compound  symmetry  functional  remark  result
ScCuOS  P4/nmm  DFT-PBEsol  -  hole effective mass (harmonic mean over directions) 0.726 m0; G_H 35.37 GPa; Young's modulus E in the Hill approximation 95.92 GPa; elastic modulus C11 218.0 GPa; elastic modulus C12 76.99 GPa
CsHg₂InSe₄  I222, orthorhombic  vdW-DF3-opt2  doubtful  hole effective mass (harmonic mean over directions) 1.166 m0
CaSnP₂  I-42d, tetragonal  DFT-r2SCAN  -  hole effective mass (harmonic mean over directions) 0.487 m0
Sc₂InAl₃N₆  P-3m1, trigonal  GAM  -  hole effective mass (harmonic mean over directions) 0.644 m0